Si₂O₃Se(110) surface (Ima2, #46) by DFT (r2SCAN) -> surface energy γ 1.1 J/m2
alpha-PbO2-type CaCl₂ by hybrid DFT (HSE06) -> calculated Eg (direct) 7.11 eV [experimental value: CaCl2 (Pnnm): band gap 10.5 eV (single crystal, XPS and quantum yield)]
MnFeAl(103) surface (I4mm, #107) by DFT (r2SCAN) -> surface energy γ 1.8 J/m2
Ba₃Mn₂Ta₂O₁₂ (Pn-3m, #224) by r2SCAN+U -> ΔEf -2.8 eV per atom
Y₂ZrGeSe₆ (Fdd2, #43) by HSE06+D3 -> calculated Eg (direct) 1.79 eV, crystal density 5.32 g/cm3
Mn₄N₃(100) surface (I4/mmm, #139) by DFT (r2SCAN) -> electron work function 3.5 eV
Co₂ZnSi (P4/mmm, #123) by DFT (r2SCAN) -> calculated bandgap energy 0.0 eV
MgV₂O₆ (C2/m, #12) by r2SCAN+rVV10 -> net spin moment 0.0 μB/atom
TaTe₂ (C2/m, #12), no spin by r2SCAN+rVV10 -> crystal density 9.08 g/cm3, energy of cohesion 4.86 eV per atom, total density of states (TDOS) at EF 0.45 per eV per atom [experimental value: TaTe2 (monoclinic, C2/m): density 9.4 g/cm³ (298 K)]
Mg₃NiO₄ (Pm-3m, #221) by r2SCAN+U -> net spin moment 0.0 μB/atom
KNa₂Ca₄Fe₈As₈P₄ (P-1, #2) by DFT (r2SCAN) -> ΔEf -0.6 eV per atom
LaYMgO₄ (P-3m1, #164) by DFT (r2SCAN) -> volume 14 Å³/atom
FeSnSe₃ (C222, #21) by r2SCAN+rVV10 -> net spin moment 0.0 μB/atom
A15 Nb₃Si by r2SCAN+DMFT at 600 K with a fixed double counting -> magnetic-ion share of the DMFT DOS at the gap edge where that share is smaller (0 if gapless or if a wide band sets the gap) 0.00 %
Ta₇MnC₈ (Fm-3m, #225) by DFT (r2SCAN) -> crystal density 13.35 g/cm3, energy relative to competing phases 62 meV/atom, energy of cohesion 8.04 eV per atom, total density of states (TDOS) at EF 0.35 per eV per atom
Ni2Sc2O5 (P-1) by r2SCAN+U -> calculated Eg (direct) 2.54 eV
La₃Sc₂AlO₉ (P-3c1, #165) by DFT (r2SCAN) -> crystal density 6.02 g/cm3, energy relative to competing phases 31 meV/atom, energy of cohesion 6.99 eV per atom
Ra4AcThMo2O12 (Pm) by hybrid DFT (HSE06) -> E (HSE06) 107 GPa, shear modulus (HSE06) 41 GPa, bulk modulus 97 GPa
Cr₂Ga₃Si (Aem2, #39) by DFT (r2SCAN) -> ΔEf -0.1 eV per atom
CaMgCoSnS4 (Pm) by DFT (r2SCAN) -> crystal density 3.42 g/cm3, energy relative to competing phases 56 meV/atom, energy of cohesion 4.18 eV per atom
KBC₂O₆(101) surface (C2, #5) by DFT (r2SCAN) -> surface energy γ 0.5 J/m2
ZnMn₂S₃ (Cmc2₁, #36) by DFT (r2SCAN) -> crystal density 3.61 g/cm3, energy relative to competing phases 12 meV/atom, energy of cohesion 3.86 eV per atom
Cr₂OsC (R-3m, #166) by DFT (r2SCAN) -> largest atom-resolved magnetic moment 1.07 μ_B, magnetisation μ0M 0.00 T, abs(P(EF)) 0.00 %, ferromagnetic stabilization energy relative to the lowest competing magnetic order -27 meV per magnetic atom
LiZrCo₄ (F-43m, #216) by DFT (r2SCAN) -> net spin moment 0.9 μB/atom
B₂O₃ (Cc, #9) by DFT (r2SCAN) -> ΔEf -2.5 eV per atom [experimental value: B2O3 (phase not stated): formation enthalpy -306.1 kcal/mol (298 K)]
Cu3HgMnSbO6 (P1) by r2SCAN+U -> crystal density 6.87 g/cm3, energy relative to competing phases 91 meV/atom
CuGe2O5 (P2/m) by DFT (r2SCAN) -> calculated bandgap energy 0.4 eV
Mg₂Si₂AsP₃ (C2, #5) by hybrid DFT (HSE06) -> calculated Eg (direct) 1.93 eV, crystal density 2.64 g/cm3, energy relative to competing phases 3 meV/atom
Rb₃SbTe₄ (R3c, #161), no spin by r2SCAN+rVV10 -> calculated bandgap energy 0.8 eV
Ta₆Re₄Au(001) surface (I4/mmm, #139) by DFT (r2SCAN) -> electron work function 4.6 eV
Cr2Ge3O10 (Cm) by r2SCAN+U+rVV10 -> largest atom-resolved magnetic moment 1.86 μ_B, magnetisation μ0M 0.33 T, ferromagnetic stabilization energy relative to the lowest competing magnetic order 8 meV per magnetic atom
Fe₃InN (Pm-3m, #221) by DFT (r2SCAN) -> net spin moment 0.0 μB/atom